Relaxed structures from a DFT study of an O vacancy near the interface of HfO2 on GaN(0001)

They can include metastable forms and reference structures, such as a clean host or a free molecule. Learned potentials proposed many of the starting structures, and made any amorphous part.

A periodic cell (Ga75H4Hf36N75O72, charge -2), relaxed in HSE06:
262
Lattice="11.4785 0 0 -0.4415 11.47 0 0.3635 -0.1144 23.3649" pbc="T T T"
N 6.718 0.428 0.075
N 8.922 2.609 0.068
N 5.771 3.42 0.074
N 2.565 4 0.148
N 4.875 6.416 0.142
N 10.252 7.878 0.089
N 0.985 10.272 0.117
N 0.57 1.622 0.166
N 10.939 4.735 0.154
N 1.847 7.053 0.178
N 6.999 8.647 0.217
N 4.16 9.363 0.223
N 3.649 1.006 0.32
N 7.99 5.656 0.275
N 9.326 10.942 0.31
Ga 4.363 4.598 0.734
Ga 0.55 8.443 0.708
Ga 8.823 9.087 0.71
Ga 8.477 0.857 0.791
Ga 5.383 1.653 0.835
Ga 10.7 2.926 0.798
Ga 7.543 3.803 0.776
Ga 1.238 5.285 0.797
Ga 9.813 6.121 0.829
Ga 2.789 10.617 0.757
Ga 2.236 2.226 0.904
Ga 3.55 7.635 0.922
Ga 5.835 10.089 0.85
Ga 6.622 6.872 0.96
Ga -0.343 11.415 0.969
N 4.425 4.584 2.727
N 0.496 8.402 2.708
N 8.866 9.143 2.714
N 8.449 0.767 2.751
N 5.357 1.55 2.777
N 2.252 2.262 2.832
N 10.655 3.003 2.779
N 7.552 3.82 2.751
N 1.332 5.324 2.762
N 9.752 6.108 2.781
N 3.562 7.631 2.841
N 5.811 9.983 2.801
N 2.716 10.682 2.751
N 6.645 6.863 2.858
N -0.393 11.426 2.867
Ga 6.687 0.285 3.428
Ga 3.593 0.99 3.418
Ga 8.879 2.542 3.412
Ga 5.772 3.34 3.402
Ga 2.673 4.067 3.408
Ga 11.061 4.803 3.411
Ga 7.996 5.589 3.439
Ga 4.87 6.337 3.447
Ga 1.775 7.109 3.408
Ga 10.205 7.901 3.381
Ga 7.118 8.672 3.419
Ga 4.039 9.431 3.413
Ga 0.963 10.15 3.42
Ga 9.294 10.917 3.409
Ga 0.486 1.754 3.465
N 10.187 7.883 5.341
N 6.671 0.243 5.368
N 3.575 0.993 5.369
N 0.477 1.754 5.4
N 8.861 2.524 5.369
N 5.766 3.31 5.356
N 2.675 4.059 5.359
N 11.059 4.809 5.366
N 7.976 5.583 5.383
N 4.884 6.339 5.382
N 1.786 7.104 5.364
N 7.107 8.641 5.372
N 4.021 9.406 5.361
N 0.929 10.156 5.368
N 9.301 10.92 5.36
Ga 8.437 0.731 6.014
Ga 5.344 1.517 5.997
Ga 2.247 2.277 6.018
Ga 10.627 3.03 6.028
Ga 7.532 3.797 6.02
Ga 4.429 4.565 6.029
Ga 1.347 5.319 6.023
Ga 9.747 6.101 6.004
Ga 6.645 6.861 6.03
Ga 3.56 7.62 6.004
Ga 0.464 8.376 6.016
Ga 8.869 9.143 6.033
Ga 5.784 9.919 6.003
Ga 2.693 10.671 6.003
Ga 11.071 11.429 6.006
N 5.349 1.496 7.934
N 9.726 6.095 7.944
N 3.566 7.608 7.943
N 5.777 9.903 7.94
N 2.681 10.658 7.941
N 11.507 -0.04 7.953
N 8.437 0.7 7.956
N 2.242 2.274 7.963
N 10.623 3.009 7.975
N 7.522 3.781 7.969
N 4.413 4.557 7.964
N 1.331 5.31 7.967
N 6.629 6.853 7.984
N 0.444 8.368 7.957
N 8.863 9.139 7.985
Ga 3.578 0.983 8.547
Ga 6.663 0.205 8.587
Ga 0.488 1.733 8.606
Ga 8.848 2.484 8.585
Ga 5.726 3.29 8.614
Ga 11.033 4.82 8.619
Ga 7.971 5.579 8.6
Ga 4.855 6.319 8.65
Ga 1.795 7.1 8.593
Ga 7.092 8.645 8.637
Ga 4.018 9.388 8.59
Ga 0.906 10.151 8.582
Ga 2.659 4.065 8.683
Ga 10.166 7.85 8.658
Ga 9.324 10.911 8.654
N 6.676 0.186 10.521
N 3.602 0.965 10.463
N 8.825 2.434 10.537
N 5.69 3.295 10.538
N 10.924 4.787 10.542
N 7.931 5.566 10.536
N 1.808 7.134 10.496
N 4.03 9.407 10.529
N 0.9 10.154 10.514
N 0.505 1.722 10.579
N 2.62 4.057 10.622
N 4.83 6.32 10.609
N 10.154 7.831 10.618
N 7.087 8.654 10.58
N 9.349 10.906 10.619
Ga 7.473 3.754 11.041
Ga 5.364 1.494 11.122
Ga 2.322 2.24 11.111
Ga 10.601 2.995 11.061
Ga 6.62 6.858 11.12
Ga 0.469 8.355 11.123
Ga 2.679 10.666 11.078
Ga 8.408 0.643 11.19
Ga 3.533 7.646 11.17
Ga 9.659 6.062 11.341
Ga 8.854 9.118 11.334
Ga 5.755 9.928 11.269
Ga 11.12 11.406 11.28
Ga 1.18 5.359 11.411
Ga 4.32 4.596 11.474
O 5.457 1.213 12.918
O 10.584 2.714 12.94
O 7.678 3.655 12.874
H 8.848 9.202 12.892
O 2.62 10.774 12.903
O 2.547 1.964 12.989
O 6.473 6.843 12.966
O 0.72 8.452 12.973
O 0.426 0.005 13.15
O 8.347 0.568 13.131
O 2.989 5.261 13.102
O 3.465 7.89 13.062
O 5.722 9.902 13.129
O 5.132 4.134 13.17
O 9.175 6.134 13.154
Hf 1.704 6.731 13.723
Hf 0.733 1.959 13.926
Hf 3.994 0.751 14.034
Hf 8.832 2.4 13.95
Hf 6.723 5.101 14.081
Hf 5.205 8.025 14.143
Hf 1.227 9.954 14.262
O 0.044 5.836 14.688
Hf 7.005 10.994 14.698
Hf 3.805 4.421 14.765
O 5.006 6.145 14.798
O 1.659 3.499 14.887
O 6.89 8.917 14.98
O 8.75 4.101 15.083
Hf 9.563 6.053 15.059
O 2.844 10.675 15.328
O 5.623 0.277 15.495
O 3.98 2.273 15.527
O 2.508 5.924 15.476
O 1.474 8.173 15.457
O 1.283 0.971 15.563
O 7.765 1.661 15.587
O 7.572 6.289 15.713
O 11.308 10.025 15.715
O 5.859 4.054 15.753
O 8.63 10.617 15.887
O 4.243 8.466 16.043
Hf 0.837 4.772 16.254
O 9.757 7.766 16.321
Hf 11.111 0.222 16.672
Hf 5.982 2.156 16.699
Hf 7.906 8.771 16.654
Hf 4.207 10.4 16.82
Hf 9.329 3.015 16.914
O 10.198 4.945 16.856
Hf 2.434 2.089 17.04
Hf 2.985 7.175 16.977
O 2.673 4.173 17.113
Hf 0.064 8.519 17.111
O 6.291 10.121 17.104
O 0.302 3.099 17.262
O 4.607 5.87 17.346
Hf 6.627 5.479 17.399
O 7.465 3.436 17.546
O 0.735 6.445 17.494
O 3.598 0.461 17.773
O 2.052 8.858 17.887
O 1.077 0.884 18.039
O 9.929 1.382 17.983
O 6.821 7.512 17.962
O 10.696 10.157 18.125
O 4.412 2.723 18.223
O 6.171 0.859 18.336
Hf 10.411 5.748 18.748
O 8.455 5.872 18.673
O 8.244 9.488 18.665
Hf 3.778 4.653 18.8
O 4.458 9.814 18.82
O 3.009 6.643 19.105
O 10.633 7.711 19.121
Hf 6.436 10.501 19.112
Hf 11.594 2.253 19.198
O 5.83 4.811 19.254
O 2.016 3.211 19.384
O 10.222 3.813 19.43
Hf 4.406 1.041 19.618
Hf 7.879 7.566 19.74
Hf 2.885 8.902 19.719
Hf 9.726 10.432 19.873
O 8.418 0.124 20.368
O 11.362 0.578 20.393
O 2.446 10.68 20.439
O 6.477 8.913 20.472
O 5.803 -0.008 20.734
O 5.611 2.43 20.737
O 1.432 7.938 20.909
O 3.869 4.681 20.977
O 10.001 5.934 20.965
O 9.098 8.706 20.958
Hf 6.158 4.344 21.14
O 1.243 5.233 21.122
O 4.056 7.934 21.107
O 2.873 1.534 21.157
O 7.993 3.422 21.2
O 6.875 6.427 21.192
O 11.22 9.84 21.189
O 11.609 2.859 21.276
Hf 10.91 7.81 21.273
Hf 7.174 1.27 21.46
Hf 2.081 3.402 21.473
Hf 2.694 6.449 21.479
Hf 1.456 -0.067 21.586
Hf 10.01 3.985 21.573
Hf 5.79 8.022 22.085
H 8.238 5.769 22.65
H 3.965 0.997 22.671
H 9.776 10.848 22.664

A periodic cell (Ga150H8Hf72N150O145, charge +2), relaxed in HSE06:
525
Lattice="11.037 11.47 0 -11.92 11.47 0 0.3635 -0.1144 23.3649" pbc="T T T"
N -2.542 2.608 0.073
N 2.549 3.985 0.127
N -0.515 4.728 0.144
N -6.597 6.394 0.146
N 4.873 6.387 0.137
N -1.242 7.891 0.089
N -10.491 10.263 0.107
N 0.981 10.269 0.108
N -5.22 11.9 0.075
N 6.279 11.889 0.093
N 0.163 13.121 0.116
N -2.991 14.111 0.069
N -6.174 14.86 0.09
N 5.34 14.874 0.062
N -0.943 16.24 0.128
N 1.366 18.499 0.094
N -1.681 19.336 0.071
N 0.563 1.603 0.182
N 1.819 7.034 0.159
N -4.499 8.639 0.184
N 6.989 8.626 0.201
N -7.342 9.34 0.189
N 4.155 9.343 0.212
N 2.133 15.435 0.188
N -3.479 5.649 0.271
N 9.324 10.93 0.327
N -2.155 10.959 0.31
N 3.219 12.459 0.334
N -3.909 17.102 0.256
N -8.262 12.453 0.378
Ga 0.535 8.441 0.712
Ga -2.682 9.098 0.712
Ga 3.929 16.061 0.738
Ga 0.1 19.908 0.693
Ga -3.108 20.55 0.712
Ga -0.759 2.915 0.827
Ga -3.927 3.803 0.791
Ga 4.348 4.574 0.753
Ga 1.245 5.266 0.819
Ga -1.657 6.123 0.824
Ga -5.657 10.071 0.825
Ga 5.833 10.069 0.847
Ga -8.693 10.601 0.774
Ga 2.794 10.601 0.76
Ga -3.455 12.339 0.774
Ga 8.046 12.319 0.797
Ga -1.201 14.426 0.786
Ga -4.407 15.268 0.798
Ga 0.827 16.756 0.817
Ga -2.091 17.595 0.844
Ga -4.855 6.877 0.949
Ga 3.538 7.612 0.91
Ga -6.542 13.102 0.882
Ga 4.949 13.111 0.858
Ga -9.683 13.672 0.914
Ga 3.076 19.07 0.881
Ga -11.821 11.397 0.982
Ga -0.343 11.433 0.958
Ga 1.82 13.674 0.953
Ga -5.295 18.326 0.958
N 4.434 4.579 2.738
N 0.504 8.406 2.707
N -2.605 9.152 2.712
N 2.727 10.676 2.748
N -3.46 12.248 2.739
N 4.004 16.051 2.73
N 0.064 19.868 2.698
N -3.042 20.607 2.716
N -0.807 3.01 2.79
N -3.906 3.822 2.755
N 1.348 5.324 2.773
N -1.706 6.112 2.776
N 3.57 7.625 2.829
N -5.663 9.983 2.783
N 5.822 9.977 2.795
N -8.754 10.672 2.762
N 8.025 12.239 2.754
N -6.546 13.018 2.81
N 4.933 13.02 2.788
N -9.657 13.733 2.844
N -1.244 14.486 2.764
N -4.355 15.293 2.759
N 0.912 16.8 2.771
N -2.151 17.578 2.786
N 3.123 19.097 2.809
N -4.817 6.868 2.851
N -0.379 11.441 2.853
N 1.825 13.726 2.861
N -5.261 18.327 2.854
N -0.819 22.892 2.879
Ga -2.58 2.542 3.415
Ga 2.687 4.064 3.42
Ga -0.405 4.809 3.418
Ga -3.464 5.6 3.43
Ga 4.881 6.338 3.443
Ga 1.785 7.114 3.405
Ga -1.266 7.908 3.379
Ga -4.354 8.679 3.41
Ga 7.129 8.668 3.413
Ga -7.426 9.422 3.405
Ga 4.052 9.423 3.404
Ga -10.502 10.144 3.424
Ga 0.972 10.157 3.414
Ga -2.174 10.928 3.399
Ga 9.308 10.914 3.408
Ga -5.213 11.748 3.427
Ga 6.267 11.748 3.421
Ga 3.173 12.449 3.419
Ga -8.313 12.452 3.417
Ga -3.02 14.015 3.406
Ga -6.131 14.808 3.411
Ga 5.354 14.811 3.399
Ga 2.255 15.54 3.411
Ga -0.84 16.279 3.417
Ga -3.906 17.063 3.441
Ga 4.442 17.817 3.428
Ga 1.349 18.587 3.408
Ga -1.7 19.372 3.387
Ga 0.498 1.752 3.468
Ga 0.05 13.232 3.471
N -1.269 7.893 5.349
N 0.496 1.764 5.406
N 2.706 4.067 5.377
N -0.392 4.822 5.379
N -3.468 5.598 5.38
N 4.911 6.352 5.386
N 1.808 7.115 5.365
N 7.132 8.646 5.368
N -4.348 8.658 5.368
N -7.428 9.409 5.364
N 4.045 9.406 5.358
N 0.949 10.168 5.37
N -2.153 10.936 5.357
N 9.326 10.927 5.362
N -5.215 11.715 5.372
N 6.262 11.71 5.362
N -8.312 12.463 5.368
N 3.164 12.461 5.363
N 0.053 13.238 5.406
N -3.017 14.004 5.371
N 8.458 14.001 5.374
N -6.111 14.782 5.363
N 5.365 14.782 5.35
N 2.265 15.539 5.368
N -0.829 16.29 5.38
N -3.906 17.064 5.388
N 4.469 17.83 5.375
N 1.372 18.587 5.368
N -1.702 19.357 5.357
N 0.514 21.631 5.379
Ga 2.276 2.268 5.986
Ga -0.821 3.045 6.035
Ga 4.479 4.57 6.007
Ga 1.372 5.334 6.011
Ga -1.702 6.113 6.011
Ga -4.8 6.879 6.006
Ga 6.681 6.87 6.015
Ga 3.579 7.629 5.996
Ga 0.487 8.387 6.008
Ga -2.588 9.16 6.021
Ga 8.892 9.152 6.019
Ga -5.668 9.929 6.008
Ga 5.809 9.921 5.993
Ga -8.754 10.677 5.999
Ga 2.721 10.674 5.99
Ga -0.388 11.443 6
Ga 11.095 11.438 5.995
Ga -3.455 12.216 6.017
Ga 8.023 12.21 6.007
Ga -6.542 12.985 5.987
Ga 4.936 12.984 5.968
Ga 1.835 13.742 5.983
Ga -1.262 14.517 6.044
Ga -4.341 15.276 6.007
Ga 7.134 15.281 5.996
Ga 4.037 16.048 5.99
Ga 0.936 16.806 6.011
Ga -2.14 17.578 6.019
Ga 3.142 19.103 6.002
Ga 0.053 19.855 6.019
N 2.281 2.265 7.931
N 5.806 9.906 7.941
N -8.756 10.679 7.949
N 2.72 10.67 7.935
N -6.524 12.971 7.933
N 4.95 12.963 7.906
N 1.842 13.738 7.932
N 7.147 15.273 7.949
N 4.053 16.044 7.935
N -0.809 3.047 8.009
N 4.5 4.561 7.954
N 1.378 5.33 7.978
N -1.706 6.108 7.975
N -4.8 6.879 7.97
N 6.682 6.866 7.979
N 3.579 7.621 7.957
N 0.482 8.38 7.967
N -2.586 9.164 7.983
N 8.895 9.156 7.976
N -5.669 9.922 7.961
N -0.384 11.457 7.957
N 11.098 11.453 7.95
N -3.447 12.206 7.973
N 8.03 12.195 7.96
N -1.245 14.519 8.018
N -4.323 15.27 7.96
N 0.943 16.804 7.979
N -2.142 17.572 7.988
N 3.142 19.1 7.966
N 0.05 19.853 7.978
Ga 2.728 4.044 8.539
Ga 0.943 10.176 8.545
Ga -8.294 12.473 8.54
Ga 3.185 12.463 8.521
Ga 5.37 14.744 8.528
Ga 2.293 15.52 8.54
Ga 0.533 1.751 8.592
Ga -0.392 4.849 8.635
Ga -3.476 5.598 8.587
Ga 4.906 6.354 8.591
Ga 1.816 7.121 8.596
Ga -1.287 7.885 8.646
Ga -4.351 8.664 8.637
Ga 7.13 8.658 8.625
Ga -7.428 9.413 8.597
Ga 4.049 9.402 8.583
Ga -2.131 10.937 8.646
Ga 9.355 10.928 8.629
Ga -5.213 11.693 8.609
Ga 6.257 11.68 8.571
Ga 0.094 13.225 8.603
Ga -3.022 13.981 8.61
Ga 8.449 13.975 8.58
Ga -6.088 14.746 8.567
Ga -0.819 16.317 8.644
Ga -3.914 17.057 8.606
Ga 4.47 17.829 8.594
Ga 1.383 18.592 8.607
Ga -1.72 19.357 8.639
Ga 0.504 21.653 8.561
N 3.22 12.458 10.444
N 2.762 4.03 10.478
N -3.501 5.585 10.541
N 4.04 9.4 10.541
N 0.947 10.178 10.477
N 6.273 11.653 10.515
N -8.269 12.482 10.468
N -6.056 14.731 10.509
N 5.379 14.716 10.455
N 2.335 15.505 10.48
N 0.5 21.663 10.498
N 0.564 1.764 10.572
N -0.387 4.857 10.65
N 4.878 6.349 10.559
N 1.795 7.11 10.58
N -1.297 7.88 10.611
N -4.362 8.673 10.593
N 7.123 8.666 10.579
N -7.44 9.418 10.557
N -2.105 10.946 10.615
N 9.381 10.932 10.594
N -5.191 11.681 10.564
N 0.135 13.235 10.594
N -3.009 13.965 10.581
N 8.448 13.95 10.556
N -3.931 17.05 10.57
N 4.444 17.825 10.566
N 1.366 18.584 10.596
N -1.725 19.361 10.602
N -0.802 16.331 10.66
Ga 2.367 2.264 11.124
Ga -0.81 3.027 11.067
Ga 4.526 4.52 11.092
Ga 1.457 5.274 11.106
Ga 6.664 6.891 11.139
Ga 0.468 8.439 11.114
Ga -8.767 10.718 11.074
Ga 2.713 10.7 11.056
Ga 4.973 12.945 11.134
Ga 1.962 13.727 11.102
Ga -1.239 14.507 11.111
Ga 7.106 15.252 11.056
Ga 4.099 15.996 11.108
Ga 1.042 16.745 11.134
Ga 0.037 19.915 11.119
Ga -4.808 6.891 11.152
Ga 3.558 7.646 11.182
Ga 5.78 9.924 11.247
Ga -0.329 11.424 11.211
Ga 11.139 11.444 11.238
Ga 8.006 12.135 11.158
Ga -3.454 12.172 11.237
Ga -6.514 12.961 11.171
Ga -4.322 15.249 11.161
Ga 3.131 19.127 11.191
Ga -1.787 6.123 11.313
Ga -2.602 9.167 11.342
Ga 8.879 9.163 11.329
Ga -5.696 9.944 11.271
Ga -2.198 17.604 11.274
O -0.897 2.797 12.922
O 2.013 5.246 12.932
H -2.642 9.275 12.899
H 8.824 9.264 12.89
O -8.998 11.013 12.859
O 2.542 10.96 12.851
O 5.007 12.689 12.936
O 7.069 15.148 12.93
O -7.156 15.653 12.925
O 4.395 15.693 12.939
O 2.483 2.392 13.031
O -5.067 6.878 13.004
O 6.375 6.883 12.983
O 0.623 8.602 12.992
O -6.577 12.746 12.972
O 2.157 13.797 12.985
O -1.287 14.315 12.967
O 1.641 16.721 12.96
O 0.194 20.06 13.002
O 0.318 0.065 13.113
O -2.243 6.24 13.097
O 3.361 7.843 13.072
O -5.821 9.925 13.134
O 5.683 9.877 13.121
O -0.049 11.463 13.079
O 7.885 12.067 13.091
O -4.225 15.218 13.085
O -2.608 17.753 13.072
O 2.953 19.321 13.089
O -3.548 12.188 13.171
Hf 1.496 7.014 13.89
Hf 0.29 13.303 13.863
Hf 8.366 13.931 13.893
Hf 1.118 18.499 13.898
Hf 0.663 1.905 13.979
Hf -5.582 16.542 14.03
Hf -5.022 5.095 14.123
Hf 3.557 12.206 14.112
Hf -6.319 8.041 14.177
Hf 5.095 8.005 14.186
Hf -8.033 12.275 14.15
Hf -2.973 13.96 14.178
Hf 3.267 4.302 14.299
Hf -10.273 10.184 14.33
Hf 1.254 10.158 14.336
Hf 2.954 15.777 14.313
O 4.642 6.011 14.603
Hf 6.905 10.985 14.562
Hf -4.573 11.109 14.632
O 4.269 17.491 14.628
O -0.073 5.96 14.699
O -0.48 17.425 14.743
Hf -2.07 6.181 15.032
O 6.778 8.937 15.038
O -4.646 9.007 14.977
Hf -2.499 17.639 14.956
O -2.528 4.094 15.061
O 3.139 10.375 15.134
O -10.088 12.244 15.145
O 1.532 12.251 15.123
O 1.08 14.797 15.077
O 1.469 3.383 15.215
O -8.422 10.429 15.165
O -1.32 13.08 15.201
O -1.042 1.795 15.34
O 2.372 5.87 15.41
O 3.652 13.911 15.399
O 1.411 8.266 15.473
O -6.377 11.824 15.505
O 7.317 13.207 15.55
O -7.983 13.975 15.466
O -2.524 15.577 15.536
O 1.987 17.339 15.451
O -4.485 17.639 15.492
O 1.017 19.707 15.495
O -4.067 6.285 15.634
O 5.208 11.738 15.554
O -4.219 13.15 15.561
O -5.889 15.498 15.717
O -0.102 10.232 15.842
O 5.545 15.552 15.824
O -0.647 21.57 15.762
O -2.931 10.726 15.914
O 8.501 10.669 15.892
O 4.261 8.299 16.137
O -7.184 8.367 16.122
O -1.792 7.949 16.244
Hf 0.333 16.263 16.214
O -2.244 19.311 16.184
Hf 0.655 4.926 16.345
Hf -3.675 8.826 16.679
Hf 7.847 8.806 16.718
Hf 10.274 11.62 16.666
Hf -1.256 11.689 16.673
Hf -6.052 13.637 16.667
Hf 5.617 13.646 16.682
Hf -7.278 10.405 16.831
Hf -2.15 3.104 16.899
O -1.516 5.237 16.89
Hf 4.21 10.286 16.855
Hf 2.154 13.507 16.855
Hf 2.92 7.06 17.011
Hf 2.556 18.587 16.994
Hf 2.456 2.216 17.052
O -5.236 10.164 17.122
Hf -0.015 8.612 17.174
O 1.989 15.579 17.23
Hf -0.474 20.012 17.154
O 4.635 5.819 17.293
O 6.204 9.963 17.255
Hf -5.297 16.842 17.338
O 2.38 4.387 17.41
O 4.101 17.272 17.377
O -0.111 3.488 17.519
Hf -4.91 5.435 17.486
O 0.703 6.603 17.49
Hf -2.777 14.844 17.52
O 0.117 17.934 17.452
O 0.826 1.134 17.561
O 0.396 12.878 17.572
O 7.054 14.909 17.625
O 3.08 11.846 17.675
O -8.406 11.982 17.657
O -4.71 14.817 17.728
O -0.718 15.441 17.7
O -4.637 7.492 17.93
O 2.077 8.875 17.86
O 1.543 20.282 17.891
O 7.154 7.284 17.987
O 9.331 12.871 18.023
O -3.017 16.85 18.002
O -2.109 12.991 18.075
O -7.562 14.29 18.103
O -0.847 10.245 18.206
O 3.831 14.123 18.201
O -1.286 21.639 18.158
O -5.919 12.311 18.316
O 5.694 12.317 18.334
O 8.225 9.523 18.686
O -3.301 9.566 18.684
Hf 3.828 4.719 18.812
O -7.065 9.792 18.796
Hf -1.182 5.665 18.865
O -3.148 5.795 18.86
O 4.393 9.926 18.931
Hf 3.19 16.05 18.852
Hf -1.185 17.139 18.988
O 3.06 6.703 19.075
O -1.043 7.673 19.118
O 2.415 18.063 19.069
O -1.514 19.14 19.054
Hf 0.019 2.237 19.18
Hf -5.133 10.549 19.158
Hf 6.429 10.471 19.216
O 2.083 2.687 19.327
Hf -0.396 13.825 19.251
O 5.235 16.229 19.325
O -6.04 16.379 19.274
O 1.41 14.78 19.537
O -1.377 3.756 19.617
Hf 3.971 12.418 19.571
Hf -7.667 12.579 19.616
O -1.989 15.141 19.647
Hf 2.852 8.88 19.72
Hf -8.644 8.973 19.702
Hf -3.639 7.603 19.756
Hf 9.669 10.439 19.937
Hf -1.851 10.51 19.939
Hf -3.913 18.92 19.857
O -0.059 0.534 20.294
O -9.107 10.807 20.27
O -0.5 12.11 20.328
O 6.499 8.789 20.428
O 2.387 10.683 20.407
O -3.602 11.647 20.399
O 7.952 11.59 20.435
O -5.103 8.9 20.453
O -6.251 11.5 20.723
O -6.435 13.946 20.685
O 0.088 17.316 20.698
O 1.331 5.108 20.831
O 5.35 11.448 20.785
O 5.104 13.896 20.753
O -2.418 17.496 20.835
O 1.346 7.893 20.865
O 0.929 19.665 20.887
O 3.873 4.679 20.958
O -2.454 8.767 20.988
O 2.985 16.192 20.985
O -2.865 20.193 21.007
O -1.442 5.923 21.068
O -7.555 7.831 21.089
O 3.997 7.894 21.128
O -4.639 6.424 21.184
O -0.326 9.884 21.198
O 2.418 12.984 21.161
O 7.525 14.864 21.235
Hf -5.856 15.847 21.189
Hf 5.788 15.779 21.187
O -5.075 17.858 21.229
O 0.157 2.816 21.285
Hf -0.661 7.843 21.291
O -0.384 14.472 21.337
O -4.069 14.844 21.268
Hf 1.962 17.972 21.314
Hf -1.053 19.25 21.283
O -0.799 21.32 21.27
O -8.993 12.952 21.363
Hf 2.097 3.322 21.473
Hf 2.613 6.426 21.469
Hf 6.695 12.75 21.515
Hf -4.888 12.78 21.483
Hf -10.479 11.39 21.6
Hf 1.001 11.362 21.604
Hf 1.596 14.695 21.605
Hf -1.451 3.941 21.679
Hf -2.095 15.467 21.684
Hf -5.785 7.979 22.074
Hf 5.759 7.989 22.089
H -3.22 5.773 22.647
H -3.696 17.263 22.645
H -1.705 10.843 22.665
H 9.794 10.814 22.683
H -7.959 12.449 22.728
H 3.549 12.454 22.687
